1. α-cristobalite SiO2(101) with 4.9 single silanols per nm², band of the O-C stretch of CH2 bonded to C and O (mixed with the rock of CH3 bonded to C; the 2nd highest in wavenumber of 3 such; one mode per cell) at the reacting site after the step O-H* + Hf(OEt)4 → O-Hf(OEt)3* + EtOH, 1.6 nm² cell: rev-vdW-DF2 (remark: the product may have lower forms) bond length averaged over the stretching bonds 1.421 Å
2. 2H-WSe2, W vacancy (V(W)), M_tot = 2 μ_B at q = 0, M_tot = 3 μ_B at q = -1, metastable state at q = 0: DD-r2SCAN (remark: the spin is unsure; such values missed their lab check) reorganisation energy λ for q = 0, starting at the q = -1 equilibrium geometry 0.09 eV, Huang–Rhys factor on the q = 0 potential energy surface, starting from the q = -1 structure 9.8, effective phonon energy ħΩ in charge state 0, along the 0/-1 configuration coordinate 9 meV, reorganisation energy λ for q = -1, starting at the q = 0 equilibrium geometry 0.08 eV, Huang–Rhys factor on the q = -1 potential energy surface, starting from the q = 0 structure 8.3, effective phonon energy ħΩ in charge state -1, along the 0/-1 configuration coordinate 9 meV
3. a-In-Zn-O (cation ratio In:Zn = 1:5), Zn atom (bonded to 4 O at 1.93 to 2.03 Å), pristine, quenched model 6: HSE06 on r2SCAN geometries (remark: such values missed their lab check; a learned potential made the glass) electric quadrupole interaction constant C_Q(⁶⁷Zn) 12.6 MHz
4. polar Pca2₁ phase of HfO2 with 6.25 cat.% Sc and compensating vacancies on 1.56% of O sites, (111) epitaxial film, biaxial strain of -1%, alloy modelled by one Hf30Sc2O63 SQS, spatially uniform switching where the spacer layers turn polar and the polar layers turn into spacers: DFT-LDA (remark: the same calculation in r2SCAN+rVV10 missed its lab check; real films switch at far lower fields) intrinsic coercive field from the maximum slope of the switching path, forward 15.1 MV/cm, intrinsic coercive field for backward switching, from the steepest slope of the energy path 13.3 MV/cm
5. reaction AlH(N(CH3)2)2* → AlH(N(CH3)2)* + N(CH3)2* on Al/Cu-terminated θ-CuAl2(101): optB88-vdW//rev-vdW-DF2 (remark: this method puts whole depositions too far uphill) reaction energy for separately adsorbed reactants and products 0.19 eV
6. monoclinic HfO2, In–Si defect pair (In(Hf)–Si(Hf)), most stable configuration of each charge state: DD-r2SCAN (remark: not checked against measurements) lowest principal value of the defect elastic dipole, q = -1, Fermi energy at the valence-band maximum (expansion positive) -14.7 eV, middle eigenvalue of the elastic dipole tensor, charge state -1, E_F at the valence band maximum (positive for lattice expansion) 7.4 eV, largest principal elastic dipole component, q = -1, Fermi level referenced to and set at the VBM (positive sign for lattice dilation) 12.6 eV
7. vacant C site near the interface of SiO2 on 4H-SiC(1-100), at a depth of 1.2 Å in the 4H-SiC from interface 2, site bound to 4 Si: HISS (remark: one site in one model; not converged with the cell's size; the same calculation in HSE06 missed its lab check) ε(+2/0) − E_VBM, 4H-SiC 1.59 eV
8. SiH4 adsorbed on Ir(211) precovered with 1.6 hfac per nm², 1.82 nm² cell, hfac: hexafluoroacetylacetonate: rev-vdW-DF2 (remark: it may split as it lands) net adsorbate charge (Bader partitioning of the electron density) 0.03 e, adsorbate-induced work function change 0.04 eV, highest harmonic wavenumber of the adsorbate 2192 1/cm
9. P_Si–H complex near the Si(001)/Al2O3 interface, d = 3.2 Å into Si, interface 1: upper Si(001)/Al2O3: HISS (remark: one site in one model; includes a wider rearrangement of the stack; the passivant doesn't stay bonded at the defect; not checked against measurements) passivation reaction energy ΔE_r (products minus reactants, H2 molecules as the atom reservoir, E_F at mid-gap of Si) 0.82 eV
10. anatase TiO2, substitutional Cr impurity at the Ti site (Cr(Ti)), spin magnetic moments of 2 and 1 μB in charge states +2 and +1, respectively: DFT (r2SCAN) (remark: the same atoms are lower as another defect; the spin is unsure; such barriers missed their lab check, and real ones can be far lower) classical electron capture barrier at charge +2 from the configuration coordinate diagram 0.47 eV
11. amorphous gallium zinc oxide (5:1 Ga:Zn) with one O replaced by N, site average: DFT (r2SCAN) (remark: a learned potential made the glass; not checked against measurements, and a related check on crystals missed; the RPA puts such levels lower in energy) E_CBM - E(+/−) 1.32 eV
12. outward hopping of F atoms at the NiSi(111) surface with Ni/Si termination, b shortest, c longest (b < a < c), F layer of 10.4 nm⁻², 8 per cell, least tightly bound atom from its most stable site at depth ≤ 2.15 Å to its most stable site on the surface, with the others still on the surface: r2SCAN+rVV10 + harmonic transition-state theory on rescaled rev-vdW-DF2 geometries and vibrations (remark: not checked against measurements; metastable, as a structure with another adatom moved lies lower; the saddle leads to a state with another adatom moved) log₁₀ k (T = 200 °C, k in s⁻¹) 10.3, log₁₀ k (T = 300 °C, k in s⁻¹) 10.7, log₁₀ k (T = 400 °C, k in s⁻¹) 11.1
13. wurtzite GaN (#186), Cd–Zn defect pair (Cd(Ga)–Zn(Ga)), charge 0, spin 1, about C1 symmetry, nucleus: N with 2 Ga at 1.91 to 1.93 Å, 1 Zn at 2.02 Å and 1 Cd at 2.17 Å, with the most spin: DD-PBE0 on HSE06 geometries isotropic ¹⁴N hfcc 8.78 MHz, dipolar hyperfine coupling T of ¹⁴N (A∥ = A_iso + 2T) 11.6 MHz, ¹⁴N quadrupole coupling constant e²qQ/h 3.39 MHz, ∫(ρ↑ − ρ↓) dV over the atom's Voronoi cell 0.536 electrons
14. a-In-Ga-O (cation ratio In:Ga = 3:1), O atom (neighbours Ga at 1.91 Å (which has 4 O), Ga at 2.06 Å (5 O), In at 2.24 Å (6 O), In at 2.30 Å (5 O); 2.44 Å from the defect) at an O vacancy (charge 0; the missing O was bonded to 2 In and 1 Ga; nearest metals In at 1.9 Å, In at 2.1 Å, Ga at 2.1 Å, In at 3.4 Å and In at 3.5 Å): DFT (r2SCAN) (remark: not checked against measurements; a learned potential made the glass; it may ionize in a larger cell; with the core hole its sign may differ) O 1s binding energy shift in the initial-state approximation, relative to the O mean in the pristine film 0.36 eV, O 1s binding energy shift in the initial-state approximation, relative to the same atom without the defect 0.53 eV
15. hydroxylated (001) surface of monoclinic ZrO2, bearing 7.5 bridging OH groups per square nanometre, reaction O-H* + Ta(NtBu)(NEt2)3 → O-Ta(NtBu)(NEt2)2* + HNEt2 (first ligand exchange), slab model with a 1.07 nm² lateral cell: HSE06-D3(BJ)//r2SCAN+rVV10 (remark: r2SCAN+rVV10 missed its lab check on barriers; a lower path may exist; the path ends above the lowest product, and the step's own rise may be far lower) overall energy barrier including desorption (largest rise from any state to a later one) 0.77 eV
16. otherwise clean Ge(001)-2×1 with an in-plane strain of +1.5%, reaction SiH2Cl* → SiH2* + Cl* (decomposition of an adsorbed fragment; the group's Cl moves to a surface Ge atom that is three or more bonds from its site, and its Si atom bonds to a surface Ge atom that is two bonds from its site) at the two atoms of one dimer (Ge-SiH2Cl and Ge-Cl), slab model with a 2.64 nm² lateral cell: r2SCAN+rVV10 (remark: not checked against measurements; a state with two lone dangling bonds may have a lower, spin-polarized form) reaction energy 0.33 eV
17. θ-Al2O3 (#12), F–N defect pair (F(O)–N(O)), charge +1, spin 1/2, on the O site with 3 Al at a mean 1.83 Å and the O site with 3 Al at a mean 1.79 Å, about C1 symmetry, nucleus: O with 3 Al at 1.73 to 1.90 Å, 2.84 Å from the atom with the most spin: r2SCAN on HSE06 geometries eQV_zz/h at the ¹⁷O nucleus 3.43 MHz, ∫(ρ↑ − ρ↓) dV over the atom's Voronoi cell 0.028 electrons
18. clean GaAs(110) surface, reaction Te (adatom) + As (top layer) → Te (top layer) + As (adatom) (an adatom's exchange into the top layer), slab model with a 1.35 nm² lateral cell: transition-state theory on RPBE//r2SCAN+rVV10 (remark: not checked against measurements) log10 of the rate constant in s⁻¹ at 400 °C 7.0, log10 of the rate constant in s⁻¹ at 550 °C 8.1, log10 of the rate constant in s⁻¹ at 700 °C 8.8
19. Ni3Si (Pm-3m), Cu migration by the vacancy mechanism, on Ni's site, paired with a vacancy of Ni: DFT (r2SCAN) (remark: not checked against measurements; an upper bound; activation energies built on it missed their lab check) E_m (3D) 1.14 eV, energy of the highest solute–vacancy exchange transition state above the lowest-energy solute–vacancy pair 0.83 eV
20. amorphous In-Ga-Zn oxide (In:Ga:Zn = 3:2:1), O atom (bonded to 3 In and 1 Ga at 2.08 to 2.24 Å), defect-free, quenched sample 8: HSE06 on r2SCAN geometries (remark: such values missed their lab check; a learned potential made the glass; the sign means little, as η is near 1) ¹⁷O C_Q -2.61 MHz
21. rs-CaO (16-f.u. supercell, 8 Ca replaced with Zn), one SQS supercell relaxed to zero stress, P1 symmetry: r2SCAN+rVV10 (remark: not checked against measurements) CN_eff(Ca) 5.9, maximum atomic displacement of Ca relative to its ideal position 0.15 Å, maximum atomic displacement of O relative to its ideal position 0.55 Å
22. gaseous TeH(NHtBu), name: (tert-butylamido)hydridotellurium: binary-encounter-Bethe (BEB) theory on G0W0 levels//ωB97X-D3(BJ) (remark: not checked against measurements) k_iz (Maxwellian, T_e = 2 eV) 9.6e-16 m³/s, k_iz (Maxwellian, T_e = 3 eV) 6.2e-15 m³/s, k_iz (Maxwellian, T_e = 5 eV) 3.4e-14 m³/s, k_iz (Maxwellian, T_e = 10 eV) 1.6e-13 m³/s
23. In on Hf's site near the interface of amorphous HfO2 on amorphous InGaZn4O7, 2.0 Å into the amorphous HfO2 from interface 2, at a site bonded to 8 O: hybrid DFT (HSE06) (remark: one site in one model) net spin moment of the cell at charge +1 0.00 μB, d_min of the In atom (bond to O, q = +1) 2.106 Å, IAO charge on the indium atom (q = +1) 1.12 e
24. a-In-Zn-O (cation ratio In:Zn = 1:3), O atom (bonded to 1 In and 3 Zn; 3.86 Å from the defect) at interstitial H (charge +1; as a hydroxyl; nearest metals Zn at 2.4 Å, Zn at 2.5 Å, In at 2.6 Å, In at 2.7 Å and In at 2.7 Å): DFT (r2SCAN) (remark: not checked against measurements; a learned potential made the glass; without the cell's charged background, about 0.2 eV higher per unit of positive charge; with the core hole its sign may differ) O 1s binding energy shift in the initial-state approximation, relative to the O mean in the pristine film -0.31 eV, O 1s binding energy shift in the initial-state approximation, relative to the same atom without the defect 0.13 eV